First-principles data

Formula, Space group, System, Method, Remark, Result
clean (110) surface of tungsten, -, "reaction CF3C2H4SH → C3H4F3S* + H* (by C-H scission), 1.13 nm² cell, gas at 10 Pa", transition-state theory on r2SCAN+rVV10, this method missed its lab check on sticking probabilities; with estimated vibrations, "log10 of the net rate per site in s⁻¹, ignoring competing reactions (150 °C) 4.3; log10 of the net rate per site in s⁻¹, ignoring competing reactions (250 °C) 4.3; log10 of the net rate per site in s⁻¹, ignoring competing reactions (350 °C) 4.3; log10 of the net rate per site in s⁻¹, ignoring competing reactions (450 °C) 4.2"
"InMe3 adsorbed on bare Ge(100), with buckled dimers (p(2×2))", -, "coverage 0.78 per nm², reacted: split into InC2H6 (on Ge) and CH3 (on Ge), 1 In-C bond opened", r2SCAN+rVV10, -, nonlocal dispersion term of the adsorption energy -0.38 eV
amorphous 2:2:1 indium-gallium-zinc oxide, -, "O atom (bonded to 1 In, 1 Ga and 2 Zn; 2.82 Å from the defect) at interstitial H (charge +1; as a hydroxyl; nearest metals Zn at 2.3 Å, Zn at 2.5 Å, In at 2.7 Å, Ga at 2.9 Å and Ga at 3.0 Å)", r²SCAN, "not checked against measurements; a learned potential made the glass; includes a lasting rearrangement of the glass; without the cell's charged background, about 0.2 eV higher per unit of positive charge; with the core hole its sign may differ", initial-state O 1s binding-energy shift (relative to its element's mean in the defect-free film) 0.74 eV; initial-state O 1s binding-energy shift (relative to the same atom without the defect) 0.07 eV
reaction of adsorbed MoBr with adsorbed H to give adsorbed Mo and adsorbed HBr on the Si-terminated (110) surface of Mo3Si, -, -, rev-vdW-DF2, "this method missed its lab check; only an estimate, as no saddle converged", activation barrier from the separately adsorbed reactants 1.90 eV
single Ru adatom on the Ta(110) surface whose outermost layer is one-quarter In, -, -, transition-state theory on RPBE with r2SCAN+rVV10's prefactor, not checked against measurements; the added element's arrangement is assumed, rate per path of hopping in the easiest direction (25 °C) 1.2e-16 s⁻¹; rate per path of hopping in the easiest direction (100 °C) 6.2e-11 s⁻¹; rate per path of hopping in the easiest direction (250 °C) 0.00020 s⁻¹; rate per path of hopping in the easiest direction (400 °C) 0.78 s⁻¹
the gas-phase dissociative electron attachment e⁻ + PH → P⁻ + H, -, -, r2SCAN-D4//ωB97X-D3(BJ), not checked against measurements, thermochemical threshold energy at 0 K 2.34 eV
F atom elimination from BFI upon gas-phase electron capture to leave the BI⁻ anion, -, -, ωB97M-V//ωB97X-D3(BJ), not checked against measurements, thermochemical threshold energy at 0 K 5.06 eV
B3 AlP, -, "point defect Si_Al, in the growth that favours it most, with chemical potentials relative to the elements of -0.25 eV for Si and -1.38 eV for Al", r2SCAN with HSE06 band edges, not checked against measurements, formation energy with Fermi level at valence band top (charge +1) -1.25 eV; formation energy with Fermi level in mid gap -0.11 eV
beta-Si3N4, P63/m, "Tc on Si's site, in its lowest form at each charge", HSE06, the supercell may bias an open shell's anisotropy; not checked against measurements, lowest principal value of the elastic dipole (positive if it expands the crystal) (charge 0) 5.8 eV; middle principal value of the elastic dipole (positive if it expands the crystal) (charge 0) 13.7 eV; highest principal value of the elastic dipole (positive if it expands the crystal) (charge 0) 16.9 eV
HfZrO4, No. 7, "point defect Pt_Hf, net spin 0 μB at charge 0 and 1 μB at charge -1", HSE06, "from an extrapolated curve; such barriers missed their lab check, and real ones can be far lower", classical capture barrier from the configuration-coordinate curves (electron capture at charge 0) 0.16 eV
gaseous WOBr2, -, 10 Pa in 100 Pa of N2, unimolecular rate theory on ωB97M(2)//PBE0-D3(BJ), the same calculation in ωB97M-V missed its lab check on main-group rates; a ground state's spin is unsure, log10 of an upper bound on the total one-step unimolecular decomposition rate in s⁻¹ (100 °C) -40.5; log10 of an upper bound on the total one-step unimolecular decomposition rate in s⁻¹ (200 °C) -29.3; log10 of an upper bound on the total one-step unimolecular decomposition rate in s⁻¹ (300 °C) -22.1; log10 of an upper bound on the total one-step unimolecular decomposition rate in s⁻¹ (400 °C) -17.1
[Sn(C3H2O4)(OH)2(H2O)2] species in an aqueous medium, -, "octahedral, singlet, ligand bound by 2 carboxyl O; ligand, in any protonation state: malonate", B3LYP-D4/C-PCM with no outer waters, -, O-H bond length of the most positive H 0.975 Å; zero-point energy 342.7 kJ/mol; coordination number of Sn 6
amorphous GaZnO_x (Ga/Zn = 5/1), -, "Ga atom (neighbours O at 1.80, 1.83, 1.88 and 1.90 Å; nearest metal Ga at 3.06 Å; 4.47 Å from the defect) at an O vacancy (charge +1; the missing O was bonded to 3 Ga; nearest metals Ga at 1.7 Å, Ga at 1.7 Å, Ga at 1.9 Å, Ga at 3.2 Å and Zn at 3.3 Å)", r²SCAN, not checked against measurements; a learned potential made the glass; this method's Ga and In couplings were 30 to 70% too small in two measured radicals; the isotropic part lacks core polarization; this form is never the stable one in HSE06, isotropic ⁶⁹Ga hyperfine coupling 193 MHz; principal ⁶⁹Ga hyperfine value (smallest in size) 185 MHz; principal ⁶⁹Ga hyperfine value (middle in size) 185 MHz; principal ⁶⁹Ga hyperfine value (largest in size) 208 MHz
gas-phase dissociation V(iPr)Cl3⁺ (rearranged) → V(iPr)Cl2⁺ + Cl, -, -, ωB97M-V//ωB97X-D3(BJ), not checked against measurements, dissociation energy at 0 K 3.28 eV
an adatom of S on free-standing monolayer SnS (puckered), -, -, HSE06, -, most stable charge with Fermi level in mid gap 0.00 e; highest stable charge 2 e; lowest stable charge -2 e
gaseous tBu-amd⁻, -, "singlet, anion of: the neutral radical of the N,N'-di-tert-butylacetamidinato ligand", ωB97X-D3(BJ), -, shortest C-H bond length 1.098 Å; longest C-H bond length 1.107 Å; C-C bond length 1.542 Å; shortest C-N bond length 1.325 Å; longest C-N bond length 1.460 Å